First-principles data

Crystal; System; Functional; Remark; ΔE_seg from a substitutional site in bulk Al3Sc (negative = attractive) [eV]
W substituting for Al at the Al3Sc(111)/Ta-terminated WC-type TaN(0001) coincidence interface; substituting for Al 3.6 Å from the interface plane, one solute atom per 0.87 nm², matched at 1:4 surface cells, rotated by 0°, TaN strained by -1.6% and -1.6%; r2SCAN meta-GGA; "not checked against measurements; an idealized interface, with no sites tried inside the TaN"; 0.52
Mn on the Sc site at the coincidence interface between Al3Sc(111) and Ti-terminated TiN(111); substituting for Sc 3.6 Å from the interface plane, one solute atom per 0.87 nm², matched at 1:4 surface cells, rotated by 0°, TiN strained by -3.4% and -3.4%; r2SCAN meta-GGA; "not checked against measurements; an idealized interface, with no sites tried inside the TiN"; 0.04